Calculated properties

Compound  Symmetry  System  Method  Remark  Relaxed ΔW_sep per Cd atom (bulk-to-surface E_seg, negative if embrittling) [eV]  Change in relaxed work of separation ΔW_sep/W_sep,0 relative to the pure crystal [%]
Cu  Fm-3m  (100) cleavage with Cd replacing Cu atoms at the fracture plane, 3.92 Cd atoms/nm² (1 per 4 primitive surface cells), charge-neutral supercell, cleaved between atomic layers 1.79 Å apart  PBEsol on rescaled r²SCAN geometries  the same calculation in r2SCAN missed its lab check  -1.02  -17.7